CaMgZn2Ga (I-4m2) | r2SCAN+D4 | volume per atom 20.0 Å3/atom